Computed values

1. Ge4NiPtY2Zn2 [C222]: WC computed band gap 0.0 eV
2. cesium strontium calcium bromide (Cs2SrCaBr6) [Fm-3m]: PBEsol+SOC computed band gap 4.0 eV
3. S3Se3WZr2 [P3m1]: MN12-SX computed band gap 0.0 eV
4. BrClO4Pb2Sb2 [Amm2], under uniaxial strain of +1.6% in the [001] direction: sX-LDA computed band gap 2.6 eV
5. TaMnIrAl intermetallic [F-43m], under uniaxial strain of -0.75% in the [111] direction: HSE06 computed band gap 0.9 eV
6. Rb2PdO2 [Immm]: DD-PBE0 computed band gap 3.6 eV
7. HfIrGa5 intermetallic [P4/mmm]: r2SCAN+SOC computed band gap 0.0 eV
8. Co5Al4Sn intermetallic [P4/mmm]: LDA computed band gap 0.0 eV
9. AlB3N2As2 [Cmm2]: r2SCAN computed band gap 0.0 eV
10. LaOSbTa [P4/nmm]: PBEsol+U computed band gap 0.0 eV
11. Mg4Pt3AuGa2 intermetallic [C2]: HISS computed band gap 0.0 eV
12. Bi3SbIn4O12 [Pm]: HSE06 computed band gap 3.3 eV
13. HfS2Se2Sn [C2], with the lattice vectors of SnPtS2Se2: HISS computed band gap 0.0 eV
14. niobium vanadium carbide (NbVC) [Cmmm]: r2SCAN+SOC computed band gap 0.0 eV
15. Sr2Sn intermetallic [Fm-3m], P = 4 GPa: r2SCAN computed band gap 0.5 eV
16. MoVIr2 [P4/mmm]: HSE06 computed band gap 0.0 eV